Calculated properties

According to r²SCAN, tetragonal Fe₉ZnAl₁₇ [I4mm, #107] has a shear modulus of 102 GPa and a Young's modulus of 240 GPa.

At the r2SCAN+U level, orthorhombic LiMgZnCoMn₂O₈ [Pmn2₁, #31] shows a swelling with the Li, against the emptied crystal of -0.1 %, a mean voltage for removing all the Li of 4.81 V, a mean binding energy of the Li of 4.81 eV, an energy above rivals with all the Li removed of 73 meV per atom and a largest strain on taking out all its Li of 0.8 %.

At the r2SCAN+rVV10 level, Na2TeI6 [P-31c] shows a formation energy of -0.7 eV/atom.

According to r2SCANh, monoclinic Cs₂MnInCrAsF₆ [P2₁, #4] has a calculated band gap of 2.1 eV.